Computed values

formula	symmetry	system	method	remark	result
AlN(0001) with three NH$_{2}$ and one NH$_{3}$ per four outermost Al atoms, one on each	-	B atom (bonded to 3 Cl, and to N of the surface) of intact adsorbed BCl3, surface coverage 1.00 nm⁻²	r2SCAN on r2SCAN+rVV10 geometries	the slab has an unscreened polarization field	Bader effective charge of boron in the ground state 2.08 e; Bader charge on core-ionised B, counting the hole's positive charge 0.70 e; Bader electrons gained by the adsorbate upon core-hole creation (overestimates the charge transfer) 0.64
reduced-density amorphous InGaZnO$_{4}$ (ρ = 5.53 g cm⁻³)	-	Zn atom (bonded to 4 O; 2.29 Å from the defect) at interstitial H (charge +1; as a hydroxyl; nearest metals Zn at 2.3 Å, Ga at 2.5 Å, In at 2.6 Å, Zn at 2.8 Å and In at 2.9 Å)	HSE06 on r2SCAN geometries	such values missed their lab check; a learned potential made the glass	C_Q (e²qQ/h) of ⁶⁷Zn -13.4 MHz
gas-phase dissociative ionization e⁻ + IrCp(CO)2 → IrCp(CO)⁺ + CO + 2 e⁻	-	-	r2SCAN-D4//ωB97X-D3(BJ)	not checked against measurements	thermochemical threshold at 0 K 10.20 eV
GaN (gallium nitride)	-	As substituting for Ga, N$_{defect}$ = 1E+20 cm-3, zero defect charge	r2SCAN + T-matrix and Boltzmann transport	this method missed its lab check	mean inverse phonon lifetime at 1 THz from the defect mass difference alone 0.00026 ns⁻¹; mean inverse phonon lifetime at 1.5 THz from the defect mass difference alone 0.0014 ns⁻¹; mean inverse phonon lifetime at 2 THz from the defect mass difference alone 0.0046 ns⁻¹; mean inverse phonon lifetime at 3 THz from the defect mass difference alone 0.031 ns⁻¹; mean inverse phonon lifetime at 4 THz from the defect mass difference alone 0.19 ns⁻¹; mean inverse phonon lifetime at 6 THz from the defect mass difference alone 0.73 ns⁻¹
Ag (silver)	Fm-3m	vacancy on the Ag sublattice at the (111) intrinsic SF, bulk site taken as the zero of energy	PBEsol on rescaled r2SCAN geometries (VASP)	not checked against measurements	E$_{site}$ at d = 1.2 Å from the fault center (hexagonal layer) 0.001 eV; site energy ΔE in a cubic (ABC) stacking environment, 3.6 Å from the central plane of the planar defect 0.004 eV
amorphous 5:1:6 indium-gallium-zinc oxide	-	O atom (bonded to 2 In and 3 Zn; 3.44 Å from the defect) at interstitial H (charge -1; as H on metal; nearest metals In at 1.9 Å, Zn at 1.9 Å, Zn at 3.0 Å, In at 3.1 Å and In at 3.3 Å)	HSE06 on r2SCAN geometries	such values missed their lab check; a learned potential made the glass; usually not the lowest form at this charge	¹⁷O C_Q 1.65 MHz
clean Cu(111) surface	-	RuO4 adsorbed on a full inhibitor layer of 2,2,6,6-tetramethyl-3,5-heptanedione (enol) (bound by Hthd → C11H19O2* + ½ H2; 1.3 per nm²), cell footprint 1.48 nm²	transition-state theory on r2SCAN+rVV10	not checked against measurements; the inhibitors move aside, over an unknown barrier; with estimated vibrations	Arrhenius activation energy for molecular desorption (250 °C) 4.09 eV; log10 of the attempt frequency for molecular desorption in s⁻¹ at 250 °C 17.0; log10 of the molecular desorption rate constant in s⁻¹ at 150 °C -31.7; log10 of the molecular desorption rate constant in s⁻¹ at 250 °C -22.3; log10 of the molecular desorption rate constant in s⁻¹ at 350 °C -16.0
PtAl2	Fm-3m	interstitial H, most stable site, H next to 1 Pt, H taken from H2 gas	r²SCAN	not checked against measurements	E$_{sol}$ (no ZPE) 0.68 eV; solution energy E$_{sol}$ including zero-point energy 0.70 eV
reaction Ti(NH3)CpCl2* → TiCpCl2* + NH3* on N/Ti-terminated TiN(100)	-	-	optB88-vdW//rev-vdW-DF2	this method puts whole depositions too far uphill	ΔE$_{rxn}$ (species adsorbed separately) -0.89 eV
5-layer stack of BN in Ab Ca Bc Ab Ba stacking	-	stacking written from the bottom layer up, anion sites capitalized	rev-vdW-DF2	not checked against measurements	interplanar spacing across the van der Waals gap between layers 1 and 2 from the bottom 3.272 angstrom; interplanar spacing across the van der Waals gap between layers 2 and 3 from the bottom 3.261 angstrom; interplanar spacing across the van der Waals gap between layers 3 and 4 from the bottom 3.258 angstrom; interplanar spacing across the van der Waals gap between layers 4 and 5 from the bottom 3.285 angstrom
RhSi (rhodium silicide)	Pnma	Cl substituting for Si	r2SCAN + defect scattering theory	not checked against measurements; only the initial slope, as a whole at.% may add far less	orientationally averaged specific residual resistivity (dilute limit) 248 μΩ cm per at.%; specific residual resistivity along the a axis (dilute limit) 530 μΩ cm per at.%; dρ_0,b/dc (c → 0) 57.2 μΩ cm per at.%; residual resistivity increase per at.% of defects along [001], dilute limit 158 μΩ cm per at.%
the gas-phase reaction MoOF4 + SiH(OSiH3)3 → MoO(Si(OSiH3)3)F3 + HF	-	second reactant: a molecular model of a hydride; surface modeled: silica	ωB97M-V//ωB97X-D3(BJ)	not checked against measurements	enthalpy of reaction at 298 K 79.8 kJ/mol; Gibbs free energy of the products relative to the reactants at 100 °C and 1 bar 89.0 kJ/mol; Gibbs free energy of the products relative to the reactants at 200 °C and 1 bar 91.3 kJ/mol; Gibbs free energy of the products relative to the reactants at 300 °C and 1 bar 93.4 kJ/mol; Gibbs free energy of the products relative to the reactants at 400 °C and 1 bar 95.3 kJ/mol
an N dangling bond (backed by three Si) with added H near the interface of Si3N4 on Si(111)	-	5.1 Å into the amorphous Si3N4 from interface 1	HISS	one site in one model; shallow levels aren't counted; a lower structure may be missing	stable charge state throughout the Si band gap 0.00 e
Si(110) with an overlayer of SiO$_{2}$ (model 2)	-	Si dangling bond (backed by three Si, a centre of the Pb family) (charge 0; spin moment 1 μB; 1.2 Å into the Si from the interface; nearest its centre are Si at 0.0 Å, Si at 2.4 Å and Si at 2.4 Å) in a stack	PBEsol on HSE06 geometries	atoms' shifts narrowly missed their lab check; one small model of the interface	defect-induced initial-state Si 2p CLS of a single atom at 0.0 Å from the centre of the defect 0.16 eV; initial-state Si 2p BE shift due to the defect for the atom with the lower of 2 distinct values 2.4 Å from its center 0.00 eV; defect-induced ΔE$_{B}$(Si 2p) (initial state, averaged over 2 atoms 2.4 Å from the defect center, higher of 2 distinct values there) 0.06 eV; defect-induced initial-state O 1s CLS of a single atom at 3.4 Å from the centre of the defect 0.02 eV; defect-induced initial-state O 1s CLS of a single atom at 3.5 Å from the centre of the defect 0.01 eV; defect-induced initial-state O 1s CLS of a single atom at 3.6 Å from the centre of the defect 0.00 eV
gas-phase reaction Si(NH2)(OMe)3 → Si(OMe)3 + NH2	-	-	a collision-limit estimate on ωB97M(2)//PBE0-D3(BJ)	not checked against measurements	log₁₀ of the upper-bound high-pressure-limit rate coefficient in s⁻¹ at 200 °C -35.3; log₁₀ of the upper-bound high-pressure-limit rate coefficient in s⁻¹ at 300 °C -26.0; log₁₀ of the upper-bound high-pressure-limit rate coefficient in s⁻¹ at 400 °C -19.4
bare α-Al2O3(0001)	-	C atom (bonded to O and Co; one of 2 alike) of intact adsorbed CoCp(CO)2, coverage 0.73 per nm²	HSE06 ΔSCF on r2SCAN+rVV10 geometries	not checked against measurements; less sure, as electrons probably drifted into a level that the hole pulls down	core-level C 1s binding-energy shift (relative to C bonded to O and Co in gaseous CoCp(CO)2) 0.43 eV
Ti2N	P42/mnm	C migration by the interstitial mechanism, at rest C takes a site of N and pushes that atom out, in the fastest direction, along [001]	r2SCAN + harmonic transition-state theory	not checked against measurements; the lowest interstitial has a host atom off its site, which may take a high barrier to reach; in the undisturbed crystal it would dissolve less, bind to vacancies much more strongly and perhaps move faster; reaching this path from the most stable site may cost more	log10 diffusivity (m²/s, T = 100 °C) -18.4; log10 diffusivity (m²/s, T = 400 °C) -13.4; log10 diffusivity (m²/s, T = 800 °C) -11.1; activation energy for diffusion from the Arrhenius slope at 400 °C 0.82 eV; log₁₀ of the diffusivity prefactor in m²/s at 400 °C -7.3
otherwise H-terminated Si(001)-(2×1)	-	reaction I* + H* → HI(g) (recombinative desorption) at neighbouring atoms of two dimers in one row (Ge-I and Ge-H), cell cross-section 2.36 nm² parallel to the surface	RPBE//r2SCAN+rVV10	r2SCAN+rVV10 missed its lab check on barriers; no saddle was found	activation barrier 2.14 eV
Pca21-phase ZrO$_{2}$ doped with 3.12% Gd and 3.12% Sc (cation-site basis) and containing 1.56% compensating O vacancies (O-site basis)	-	zero external stress, single Zr$_{30}$GdScO$_{63}$ SQS cell, concerted ferroelectric switching via tetragonal geometry	HSE06 on r2SCAN+rVV10 geometries	not checked against measurements	activation barrier for ferroelectric switching 31.9 meV per formula unit
Cl_W defect 4.4 Å below the W(110) surface	-	-	rev-vdW-DF2	-	height of the chlorine atom over the uppermost atoms of the pristine surface -4.80 angstrom; Cl offset from the lattice site 0.51 angstrom; d$_{min}$(Cl–W) 2.46 angstrom; QTAIM charge of Cl -0.74 e; maximum displacement of the host atoms 0.08 angstrom
gas-phase dissociative electron attachment e⁻ + GeH3(iBu) → GeH3⁻ + iBu	-	-	ωB97M-V//ωB97X-D3(BJ)	not checked against measurements	thermochemical threshold at 0 K 1.56 eV
HCl adsorbed on amorphous Si3N4 with 4.3 F and 4.3 NH per nm²	-	coverage 0.86 per nm², intact	r2SCAN+rVV10	one small patch, and a learned potential made the glass; the surface is metastable, as it has a lower form	min. d(H···N), H-bond with the adsorbed molecule's Cl-H as the donor 1.68 angstrom; largest-magnitude change in Cl-H bond length on adsorption (signed) 0.079 angstrom
amorphous Ga-Zn-O with Ga:Zn = 5:1	-	Ga atom (neighbours O at 1.85, 1.85, 1.86, 1.89 and 2.29 Å; nearest metal Ga at 3.00 Å; 3.01 Å from the defect) at interstitial H (charge 0; as H on metal; nearest metals Ga at 2.0 Å, Ga at 2.4 Å, Ga at 2.9 Å, Ga at 3.0 Å and Ga at 3.0 Å)	r²SCAN	a learned potential made the glass; this form is never the stable one in HSE06	s contribution to the local spin moment in the PAW sphere -0.001 electrons; p contribution to the atom's net spin in its projector augmented-wave (PAW) sphere -0.001 electrons; local d spin magnetization in the PAW sphere 0.001 electrons
bare monoclinic HfO2(001)	-	surface O atom (bonded to 4 Hf; 2.0 Å below the surface's top heavy atom; one of 4 alike)	r2SCAN+rVV10	the surface is metastable, as it has a lower form	shortest O–Hf bond length 2.06 angstrom; largest bonded O–Hf distance 2.42 angstrom
protonolysis reaction AlF3 + (CH3)2NNH2 → Al(CH3N(CH3)NH)F2 + HF in the gas phase	-	-	PBE0-D3(BJ)//ωB97X-D3(BJ)	-	enthalpy of reaction at 298 K 52.2 kJ/mol
breaking of the Si-N bond by H$_{2}$F$_{3}$⁻(aq) in SiN_x modeled as the cluster Si(NH$_{2}$)$_{2}$(OH)-NHSiH$_{3}$	-	3 additional explicit H₂O, etchant at 1 mol L⁻¹, associative reaction path	ωB97M-V/SMD//B3LYP-D4	this method missed its lab check; the change with temperature is unreliable; probably overstates the barrier, as another protonated group would leave first; ωB97M-V's Si-N barriers are far below those from measured etch rates	activation free energy at 80 °C (largest rise from the reactants or any earlier minimum) 46.4 kJ/mol; decadic logarithm of the Eyring–Polanyi rate per bond in s⁻¹ at 80 °C with etchant at 1 mol dm⁻³ 6.0
breaking of the Si-N bond by NH$_{2}$O⁻(aq) in SiN_x modeled as the cluster Si(NH$_{2}$)$_{3}$-NH$_{2}$	-	3 additional explicit H₂O, etchant at 1 mol L⁻¹, associative reaction path	ωB97M-V/C-PCM//B3LYP-D4	this method missed its lab check	Gibbs free energy of association of the separated reactants into the reactant complex at 25 °C 28.8 kJ/mol; ΔG‡(TS1) vs. separated reactants (Si–O formation, 25 °C) 54.2 kJ/mol; Gibbs free energy of the first intermediate (adduct) relative to the separated reactants at 25 °C 39.2 kJ/mol; relative Gibbs energy of TS2 (hydrogen transfer, 25 °C, separated reactants as zero) 43.6 kJ/mol; free energy of intermediate 2 (an adduct) with respect to the isolated reactants at 25 °C 23.0 kJ/mol; relative Gibbs energy of TS3 (Si-N scission, 25 °C, separated reactants = 0) 29.6 kJ/mol
amorphous 1:1:4 indium-gallium-zinc oxide	-	O atom (bonded to 1 In and 3 Zn; 3.12 Å from the defect) at interstitial H (charge -1; as a hydroxyl; nearest metals Zn at 2.2 Å, Zn at 2.7 Å, In at 2.7 Å, Zn at 2.7 Å and Zn at 2.8 Å)	LAK on r2SCAN geometries	such values missed their lab check; a learned potential made the glass; it may ionize in a larger cell; metals trap two of the electrons, and in HSE06 such forms are almost never as stable as charge +1	¹⁷O C_Q 3.17 MHz
the reaction CHNH2* → CNH2* + H* on Hf/N-terminated HfN(100)	-	-	harmonic transition-state theory on r2SCAN+rVV10//rev-vdW-DF2	the same calculation in rev-vdW-DF2 missed its lab check on barriers; the program warned about an electronic state	log₁₀ of the forward rate constant k$_{f}$ (s⁻¹) at 200 °C 0.2; log₁₀ of the forward rate constant k$_{f}$ (s⁻¹) at 300 °C 2.4; log₁₀ of the forward rate constant k$_{f}$ (s⁻¹) at 400 °C 4.0; log10 of the backward rate constant in site⁻¹ s⁻¹ at 300 °C and unit coverages 4.3
missing oxygen atom in amorphous In-Zn oxide with an In-to-Zn atomic ratio of 2:1	-	N = 168 atoms, sample 8	HISS	a learned potential made the glass; not checked against measurements	(+2/0) charge transition level below the conduction band minimum, between the most stable site of each charge state -0.33 eV
adatom of Au on free-standing puckered monolayer GeS	-	-	rev-vdW-DF2	its spin or shape changed in this method; such values missed their lab check	(0/-1) CTL above the VBM 1.05 eV; (0/-1) CTL below the CBM 0.60 eV; ε(0/-1) − E$_{vac}$ -4.10 eV
the gas-phase reaction WCl4(OiPr)2 → WCl4(OiPr) + OiPr	-	-	ωB97M(2)//PBE0-D3(BJ)	not checked against measurements	bond-breaking enthalpy at 298 K 304.6 kJ/mol